DFT results

Q: What does revPBE+D3(BJ) give for the (0001) facet of BiRb$_{3}$ [P6$_{3}$/mmc, No. 194] (d$_{slab}$ = 17.4 Å)?
A: The EA is 1.96 eV.

Q: What does DFT-HSE06 give for the (11-20) facet of ordered Zn$_{0.5}$Hg$_{0.5}$Se$_{0.5}$Te$_{0.5}$ [R3m, No. 160] (d$_{slab}$ = 4.3 Å)?
A: The EA is 3.38 eV.

Q: What does DFT (LDA) give for the (100) facet of O$_{4}$SiTi [Cmmm, No. 65] (d$_{slab}$ = 12.6 Å)?
A: The EA is 6.79 eV.

Task: estimate the DFT (LDA) result for a neutral Te vacancy (VTe) (next to 3 Bi and 3 Ge) in a sheet of GeBiSbTe4 (28-site supercell) (remark: doubtful).
Answer: EA 4.98 eV

Q: What does PBEsol+D3(BJ) give for the (11-20) facet of Ca$_{2}$FN [R-3m, No. 166] (d$_{slab}$ = 7.1 Å)?
A: The EA is 1.96 eV.

Task: estimate the PBEsol+D3(BJ) result for a sheet of Sn2S3Se [C2/m] (1 layer) (remark: doubtful).
Answer: EA 5.37 eV

Task: estimate the DFT-PBE result for the (11-20) facet of AlH$_{3}$ [R-3c, No. 167] (d$_{slab}$ = 4.4 Å).
Answer: EA 3.34 eV

Task: estimate the DFT-PBEsol result for a 2D form of ordered W$_{0.5}$Mo$_{0.5}$Te$_{2}$ [Cm, No. 8] (1-layer-thick film).
Answer: EA 3.63 eV